Computed values

With r²SCAN+rVV10 with HSE06 band edges, we obtain for a S substitutional on O in C16H12N2O8 (space group #2) (site 2i at 0.25 0.5 0.7) a (+/0) level relative to the valence band maximum of 0.28 eV and a (+/0) level's depth below the conduction band minimum of 2.97 eV.

With r²SCAN+rVV10, we obtain for ordered Mg0.5Cd0.5Te(010) surface (space group #8) (outermost layer MgCdTe2, subsurface MgCdTe2) a Δz of surface Te (positive away from the slab center) of 0.22 Å, a Δz of surface Mg (positive away from the slab center) of -0.53 Å and a Δz of surface Cd (positive away from the slab center) of -0.59 Å.

Calculations on F on S's site in Cd5OS4 (space group I-4m2) (site 4f at 0 0.5 0.66, in the growth that favours it most) with r²SCAN with HSE06 band edges yield a formation energy at the VBM for charge state +1 of -0.97 eV, a formation energy at the VBM for charge state 0 of 0.75 eV and a formation energy at the VBM for charge state -1 of 2.85 eV.

Calculations on a disordered solid solution of Gd2Ti1.5Sn0.5O7 (space group #227) with r2SCAN yield a ΔE_mix of 3.9 meV/atom, an alloy interaction parameter of 0.114 eV per shared site, a net spin magnetic moment per atom of 0.00 μ_B/atom, a D_calc of 6.87 g/cm3 and a (V − V_Vegard)/V_Vegard of 0.0 %.

With r2SCAN, we obtain for ZnBaAsF(102) surface (space group #129) (outermost layer ZnF, subsurface BaAs) a mean in-plane tensile surface stress of 0.8 N/m.

Calculations on a Hf-site vacancy in Hf2ON2 (space group #1) (site 1a at 0.53 0.76 0.72, in the growth that favours it most) with r²SCAN with HSE06 band edges yield a formation energy at the VBM for charge state +4 of 3.23 eV, a formation energy at the VBM for charge state +2 of 4.77 eV, a formation energy at the VBM for charge state -3 of 11.70 eV and a formation energy at the VBM for charge state -4 of 12.88 eV.

Calculations on the (101) surface of Ca4P2O (space group I4/mmm) (ending in Ca over P, from the bulk band edges) with r2SCAN yield an electron affinity of 1.4 eV.

With r²SCAN with HSE06 band edges, we obtain for a S-site vacancy in ordered MgSe0.5S0.5 (space group #166) a number of singly occupied orbitals in the +2 charge state of 0.00, a number of singly occupied orbitals in the +1 charge state of 1 and a number of singly occupied orbitals in the 0 charge state of 0.00.

With r2SCAN, we obtain for Sc7C5(001) surface (space group #12) (outermost layer a half-occupied layer of C, subsurface Sc) a Δz of surface C (positive away from the slab center) of -1.65 Å.

With r²SCAN+rVV10, we obtain for rocksalt lead polonide(111) surface (outermost layer a half-occupied layer of Pb, subsurface Po) a mean in-plane tensile surface stress of 0.4 N/m.

Calculations on the (10-1) surface of K3Ho(PO4)2 (space group P21/m) (ending in 3 O over K, from the bulk band edges) with r2SCAN (remark: 4f levels left out) yield an electron affinity of -0.3 eV.

With r²SCAN with HSE06 band edges, we obtain for a F substitutional on S in calcium thiogallate (space group #70) (site 32h at 0.0 0.34 0.5, in the growth that favours it most) a formation energy at the VBM for charge state +1 of -0.34 eV, a formation energy at the VBM for charge state 0 of 2.28 eV and a formation energy at the VBM for charge state -1 of 4.50 eV.

With HSE06 on a learned potential's paths, we obtain for In migration by the vacancy mechanism in InNbO4 (space group P2/c) (charge: 3, path: the easiest) a migration energy barrier of 2.26 eV.

Calculations on a disordered solid solution of Mo0.25Sn0.75Ni3 (space group #59) with r2SCAN yield a ΔE_mix of 14.2 meV/atom, an alloy interaction parameter of 0.304 eV per shared site, a D_calc of 9.77 g/cm3 and a (V − V_Vegard)/V_Vegard of 0.0 %.

Calculations on VTa2F12(001) surface (space group #2) (outermost layer F, subsurface F, F and Ta, from the bulk band edges) with r²SCAN+U+rVV10 yield a VBM depth below vacuum of 6.0 eV.

With r²SCAN with HSE06 band edges, we obtain for O on N's site in InGa3N4 (space group P3m1) (site 1b at 1/3 2/3 0.92, in equilibrium with the phases into which the crystal would decompose) a formation energy at the VBM for charge state +1 of -1.43 eV and a formation energy at the VBM for charge state 0 of 0.41 eV.

With r2SCAN, we obtain for a disordered solid solution of Mn3Ag0.75Cu0.25N (space group #221) a mean atomic volume of 13 Å³/atom.

Calculations on BaLiAs (space group #187) with r²SCAN+rVV10 with HSE06 band edges yield a p-type pinning level above the valence band edge of -0.28 eV and an n-type doping limit below the CBM of -0.62 eV.

Calculations on a Tl substitutional on Pb in Ti3PbO7 (space group #11) with r²SCAN with HSE06 band edges yield a ZPL position for electron capture by a center of charge 0 of 2.15 eV, a relaxation energy E_rel (electron capture, initial charge 0) of 0.99 eV, a mean energy of the phonons coupled to electron capture by a center of charge 0 of 52 meV, a lower limit of the Huang-Rhys parameter for electron capture at q = 0 of 18.9, a classical activation energy for non-radiative electron capture by a centre of charge 0 of 0.34 eV and an emission peak energy for radiative electron capture in charge state 0 of 1.16 eV.

With r²SCAN+rVV10, we obtain for nickel thiocyanate (space group #12) a net magnetisation M of the isolated layer of 2 μB per formula unit, a layer thickness between outermost atomic planes of 3.10 Å, a bulk interlayer spacing of 5.83 Å and a shortest interlayer contact of 3.55 Å.

With DD-RSH-CAM, we obtain for interstitial Zr in BaZrN2 (space group P4/nmm) (remark: further charges may be stable) a (+/0) level relative to the valence band maximum of 2.37 eV and a (+/0) level's depth below the conduction band minimum of 0.00 eV.

Calculations on a N substitutional on O in alpha-alumina (space group #167) with HSE06 yield a FWHM at 300 K of the luminescence from electron capture by a centre of charge 0 of 0.89 eV.

Calculations on a substitutional Sn dopant neighboring the H interstitial in silicon with r2SCAN yield a (+/-) level relative to the valence band maximum of 0.45 eV.

With HSE06, we obtain for a C substitutional on O neighboring a Hf substitutional on In in bixbyite indium oxide (space group #206) a binding energy Eb for Fermi energy at the conduction band edge (isolated defects minus complex) of -0.28 eV and a binding energy Eb for neutral pair from neutral constituents (isolated defects minus complex) of -0.28 eV.